Al<sub>3</sub>B<sub>2</sub>As<sub>5</sub> (space group Imm2, No. 44), (100) face, 7.4 Å thin film
functional: HSE
specific surface energy: 0.76 J/m^2

HfTaW<sub>2</sub>Si<sub>2</sub> (space group Fmm2, No. 42), (110) face, 8.7 Å thin film
functional: r²SCAN
specific surface energy: 2.45 J/m^2

KAuC<sub>2</sub> (space group P4/mmm, No. 123), (110) face, 6.0 Å thin film
functional: HSE12
remark: doubtful: it includes the strain energy of another functional's geometry
specific surface energy: 0.14 J/m^2

Ca<sub>2</sub>Au<sub>2</sub>Zn (space group P4/mbm, No. 127), (100) face, 7.3 Å thin film
functional: MS0
remark: doubtful: it includes the strain energy of another functional's geometry
specific surface energy: 0.78 J/m^2

Mg2LaPt2 (space group I4/mmm), (100) surface, 8.1 Å film
functional: HSE
remark: doubtful: it includes the strain energy of another functional's geometry
specific surface energy: 1.09 J/m^2

Ti<sub>2</sub>N (space group P-31m, No. 162), (10-10) face, 11.8 Å thin film
functional: BEEF-vdW
remark: doubtful: it includes the strain energy of another functional's geometry
specific surface energy: 2.34 J/m^2

HfZrMoZn (space group F-43m), (110) surface, 4.7 Å film
functional: GGA-PBEsol
specific surface energy: 1.96 J/m^2

Au8Ag3Ga2 (space group Cmmm), (110) surface, 7.0 Å film
functional: r²SCAN
specific surface energy: 0.78 J/m^2

Cd<sub>2</sub>SnGeP<sub>4</sub> (space group I-4, No. 82), (100) face, 11.6 Å thin film
functional: r²SCAN
specific surface energy: 0.80 J/m^2

WMoRu6 (space group P-3m1), (0001) surface, 8.6 Å film
functional: GGA-PBEsol
specific surface energy: 2.84 J/m^2

Ca2Ti2SnO8 (space group C2/m), (110) surface, 10.5 Å film
functional: GGA-PBEsol
specific surface energy: 0.88 J/m^2

Au<sub>9</sub>Sn (space group C2/m, No. 12), (100) face, 4.7 Å thin film
functional: GGA-PBEsol
specific surface energy: 1.11 J/m^2

NaAlPo2 (space group I4/mcm), (101) surface, 8.0 Å film
functional: mBEEF
remark: doubtful: it includes the strain energy of another functional's geometry
specific surface energy: 0.38 J/m^2

LiRaFeF<sub>6</sub> (space group P312, No. 149), (11-20) face, 5.3 Å thin film
functional: HSE
specific surface energy: 0.39 J/m^2

IrCu (space group C2/m), (100) surface, 10.7 Å film
functional: HSE03
remark: doubtful: it includes the strain energy of another functional's geometry
specific surface energy: 1.83 J/m^2

Rh<sub>3</sub>Sn (space group I4/mmm, No. 139), (100) face, 5.9 Å thin film
functional: SCAN+rVV10
remark: doubtful: it includes the strain energy of another functional's geometry
specific surface energy: 2.09 J/m^2

β-Cr<sub>2</sub>N, (10-10) face, 8.2 Å thin film
functional: DFT-LDA
remark: doubtful: it includes the strain energy of another functional's geometry
specific surface energy: 3.09 J/m^2

WRu<sub>2</sub> (space group I4<sub>1</sub>/amd, No. 141), (001) face, 17.6 Å thin film
functional: GGA-PBEsol
specific surface energy: 3.57 J/m^2

YCoGe<sub>2</sub> (space group Cmcm, No. 63), (100) face, 4.1 Å thin film
functional: r²SCAN+rVV10
specific surface energy: 1.45 J/m^2

Nb2TiMoC4 (space group I-4m2), (100) surface, 8.8 Å film
functional: PET-MAD-S 1.6 (machine-learned potential)
specific surface energy: 1.37 J/m^2

Pt<sub>4</sub>NiCu<sub>5</sub> (space group C2/m, No. 12), (100) face, 13.0 Å thin film
functional: r²SCAN
remark: doubtful: it includes the strain energy of another functional's geometry
specific surface energy: 1.86 J/m^2

SnAg₂BeS₄(100) surface (space group I4̄2m), 10.5 Å film
functional: r²SCAN+SOC
remark: doubtful: it includes the strain energy of another functional's geometry
specific surface energy: 0.76 J/m^2

Ag<sub>2</sub>Al (space group C2/c, No. 15), (100) face, 3.5 Å thin film
functional: r²SCAN
specific surface energy: 1.14 J/m^2

Ba<sub>2</sub>ZnSn (space group P2<sub>1</sub>/m, No. 11), (010) face, 14.4 Å thin film
functional: r²SCAN
specific surface energy: 0.56 J/m^2

Pt<sub>2</sub>Cu<sub>5</sub> (space group C2/c, No. 15), (001) face, 6.8 Å thin film
functional: MEAM (force field)
specific surface energy: 1.86 J/m^2

FrAlPo<sub>2</sub> (space group C2/c, No. 15), (100) face, 11.2 Å thin film
functional: PET-MAD-S 1.6 (machine-learned potential)
specific surface energy: 0.16 J/m^2

ordered HgS<sub>0.5</sub>Te<sub>0.5</sub> (space group I-42d, No. 122), (110) face, 4.4 Å thin film
functional: GGA-PBEsol
specific surface energy: 0.15 J/m^2

CrSnO<sub>4</sub> (space group I-4m2, No. 119), (100) face, 5.7 Å thin film
functional: HSE
remark: doubtful: it includes the strain energy of another functional's geometry
specific surface energy: 0.85 J/m^2

MnFeAl<sub>2</sub> (space group I-4m2, No. 119), (100) face, 3.6 Å thin film
functional: GGA-PBEsol
specific surface energy: 2.06 J/m^2

Sc2GeSe (space group R-3m), (10-10) surface, 4.4 Å film
functional: r²SCAN
specific surface energy: 1.15 J/m^2

Ca2RhF8 (space group C2/m), (001) surface, 12.7 Å film
functional: BEEF-vdW
remark: doubtful: it includes the strain energy of another functional's geometry
specific surface energy: 0.45 J/m^2

BaAgSn (space group P4/nmm), (100) surface, 9.7 Å film
functional: r²SCAN+SOC
specific surface energy: 0.60 J/m^2